When intact adsorbed PH3 on fluorinated (-111) surface of monoclinic HfO2 with 18.3 F atoms per nm² (surface concentration Γ = 0.76 nm⁻²) is calculated with r2SCAN on r2SCAN+rVV10 geometries (remark: the surface is metastable, as it has a lower form; a bond of the surface opens), the vacuum level with the adsorbate relative to that of the adsorbate-free surface is -0.50 eV.